DFT results

crystal & space group & functional & result \\
\hline
Cs2Na2CeO4 & C2/m, monoclinic & r2SCAN + SOC & bandgap (r2SCAN, SOC included) 2.39 eV \\
KAg2AsCl6 & R3, rhombohedral & r2SCAN + SOC & spin-orbit-induced spin splitting in the valence band 0.00 meV; energy separation of the spin-split conduction bands 16 meV; spin-splitting coefficient αCB 0.27 eV Å \\
Rb3CeNp2S6 & C2/m, monoclinic & r2SCAN+rVV10 & me* (9° from [100]) 0.43 m_0; conduction-band effective mass along b 0.72 m_0; electron effective mass me* at 9° from the (001) normal 0.78 m_0 \\
NbO(PO4) (niobium oxyphosphate) & Cc, monoclinic & r²SCAN & electron density-of-states effective mass 2.2 m_0; Nc at 300 K 8e+19 per cm³; energy distance from the lowest conduction band to the next 0.21 eV; hole effective mass 3.3 m_0; density of states effective mass of holes 6.2 m_0; 300 K effective density of valence-band states NV 3.9e+20 per cm³ \\
LaEu2SnN & P4/mmm & r2SCAN+rVV10 & calculated bandgap 0.0 eV \\
Ba4NiTa10O30 & C2 & HSE06 & calculated bandgap 3.9 eV \\
Mg2Mn3AlS8 & C2/m, monoclinic & r²SCAN & logarithmic derivative of the magnetic moment with respect to volume 0.39; incompressibility K 76.5 GPa \\
Ti4BBi & P2_1/m, monoclinic & r²SCAN & calculated band gap with SOC 0.00 eV \\
PdHBr4 & C2/c, monoclinic & r2SCAN+rVV10 & formation energy per atom -0.2 eV atom⁻¹ \\
Ti13O22 & P-1 & r2SCAN+U & electron density-of-states effective mass 12 m_0; Nc at 300 K 1e+21 per cm³; gap to the next-higher conduction band in the same spin channel 0.00 eV; hole effective mass 49 m_0; density of states effective mass of holes 13 m_0; 300 K effective density of valence-band states NV 1.2e+21 per cm³ \\
CaSc(BO3)2 & R-3, rhombohedral & r²SCAN & ρλ product along the least favorable axis 182 ×10⁻¹⁶ Ω m²; spin polarisation of the current -100 % \\
Na3LaU2S6 & C2/m, monoclinic & r²SCAN & distance to the convex hull 6 meV per atom; cohesive energy of the solid 4.86 eV atom⁻¹; density 4.93 g cm⁻³; E_form (SOC) -1.859 eV atom⁻¹ \\
NH4V3O7 & P-1, triclinic & r2SCAN+U+rVV10 & average volume per atom 10 Å³/atom \\
trigonal iron thiogallate & - & r2SCAN+rVV10 & principal component of the electric field gradient at the iron site -15.3 ×10²¹ V/m²; (Vxx − Vyy)/Vzz at the Fe site 0.25; principal component of the electric field gradient at the gallium site -6.80 ×10²¹ V/m²; (Vxx − Vyy)/Vzz at the Ga site 0.05; unsigned quadrupole coupling constant (QCC) of Ga 28.1 MHz; Ga NQR frequency ν_NQR (highest line) 14.1 MHz \\
C14H8CuN8 & Cc, monoclinic & r2SCAN+rVV10 & distance to the convex hull 291 meV per atom; cohesive energy of the solid 5.31 eV atom⁻¹; density 1.75 g cm⁻³ \\
BaZn2Si2O7 & Cmcm, orthorhombic & r²SCAN & O 2p PDOS per atom integrated over occupied states 5.3; centroid of the occupied O 2p PDOS (E_VBM = 0) -2.67 eV \\